Simulation summary

We ran r²SCAN+U+rVV10 and HSE06 on Fe3(SO4)2(OH)5·2H2O [P1] (remark: signs depend on the cell's orientation) and found that its piezoelectric modulus d21 is 0.8 pC/N, its piezoelectric modulus d22 is 0.6 pC/N, its piezoelectric modulus d23 is 2.7 pC/N, its piezoelectric modulus d24 is -0.9 pC/N, its piezoelectric modulus d25 is 6.0 pC/N and its piezoelectric modulus d26 is 1.7 pC/N.
We ran r2SCAN on half-Heusler TiRhSb [F-43m] (remark: signs depend on the cell's orientation) and found that its piezoelectric modulus d14 is -13.8 pC/N.
We ran r²SCAN+rVV10 and r²SCAN on Cu3NbTe2Se2 [Cmm2] (remark: signs depend on the cell's orientation) and found that its piezoelectric modulus d15 is 4.8 pC/N, its piezoelectric modulus d24 is -5.7 pC/N, its piezoelectric modulus d31 is 0.8 pC/N, its piezoelectric modulus d32 is -2.9 pC/N and its piezoelectric modulus d33 is 0.2 pC/N.
When Nb2 P1 S10 Tl1 [Pc] is calculated with r²SCAN+rVV10 and r²SCAN (remark: signs depend on the cell's orientation), the piezoelectric modulus d11 is 8.9 pC/N, the piezoelectric modulus d12 is -4.1 pC/N, the piezoelectric modulus d13 is 0.0 pC/N, the piezoelectric modulus d15 is 0.8 pC/N, the piezoelectric modulus d24 is 3.5 pC/N and the piezoelectric modulus d26 is -14.2 pC/N.
When Fe1 Se4 V2 [Cm] is calculated with r²SCAN+U and HSE06 (remark: signs depend on the cell's orientation), the piezoelectric modulus d31 is -2.9 pC/N, the piezoelectric modulus d32 is 1.3 pC/N, the piezoelectric modulus d33 is -0.6 pC/N, the piezoelectric modulus d34 is -0.1 pC/N, the piezoelectric modulus d35 is 0.0 pC/N and the piezoelectric modulus d36 is 1.0 pC/N.
We ran r²SCAN+rVV10 and r²SCAN on MgZnTe2 [Cm] (remark: signs depend on the cell's orientation) and found that its piezoelectric modulus d11 is 0.2 pC/N, its piezoelectric modulus d12 is 0.6 pC/N, its piezoelectric modulus d13 is -0.3 pC/N, its piezoelectric modulus d15 is -4.8 pC/N, its piezoelectric modulus d24 is 3.1 pC/N and its piezoelectric modulus d26 is 4.4 pC/N.
When Ag2 Mg1 Se4 Sn1 [I-4] is calculated with r²SCAN+rVV10 and r²SCAN (remark: signs depend on the cell's orientation), the piezoelectric modulus d14 is 20.9 pC/N, the piezoelectric modulus d15 is -2.2 pC/N, the piezoelectric modulus d31 is -0.3 pC/N and the piezoelectric modulus d36 is 10.2 pC/N.
We ran r²SCAN+rVV10 and r²SCAN on Ag1 Al1 Se1 Te1 [Cc] (remark: signs depend on the cell's orientation) and found that its piezoelectric modulus d11 is -1.7 pC/N, its piezoelectric modulus d12 is 1.0 pC/N, its piezoelectric modulus d13 is 1.5 pC/N, its piezoelectric modulus d15 is -9.7 pC/N, its piezoelectric modulus d24 is 9.2 pC/N and its piezoelectric modulus d26 is 2.4 pC/N.